Computed values

crystal & symmetry & system & method & remark & result \\
\hline
trigonal Ta2N & P-31m & interstitial F, lowest-energy site, F coordinated by 4 Ta and 3 N, F from HF with H2 as by-product & PBEsol on rescaled r2SCAN geometries & not checked against measurements & solution energy without ZPE correction 2.73 eV; solution energy including r2SCAN zero-point energy 2.71 eV \\
the reaction Ru(dmbd)(CO)3* → Ru(CO)3* + dmbd* on Ru(0001) & - & dmbd: 2,3-dimethylbutadiene & harmonic transition-state theory on r2SCAN+rVV10//rev-vdW-DF2 & the same calculation in rev-vdW-DF2 missed its lab check on barriers; a ligand is bound by another atom than usual; the path may rise further; only an estimate, as no saddle converged & log10 of the forward rate constant in s⁻¹ at 200 °C -0.3; log10 of the forward rate constant in s⁻¹ at 300 °C 2.1; log10 of the forward rate constant in s⁻¹ at 400 °C 3.9 \\
hcp Ru(0001) capped with a thin melt-quenched SiC layer & - & film areal density 43×10¹⁴ cm⁻², averaged over 2 structural models, A = 101 Å² & PBEsol + Boltzmann transport & the same calculation in r2SCAN missed its lab check; a learned potential made the layer & diffusivity of surface scattering, 1 - p (0 if perfectly specular) 0.615; resistivity increase due to surface scattering times film thickness, per surface, for thick films 4.42 μΩ cm nm \\
non-crystalline SiO2 with 4.1 surface OH groups per square nanometer & - & reaction O-H* + SiH2(NEt2)2 → O-SiH(NEt2)2* + H2 (SiH2(NEt2)2 = bis(diethylamino)silane), supercell area of 1.45 nm² & rev-vdW-DF2//r2SCAN+rVV10 & r2SCAN+rVV10 missed its lab check on barriers; one patch of a glass that a learned potential made; the slab has a lower form & transition-state energy referenced to the reactants at infinite separation 0.25 eV \\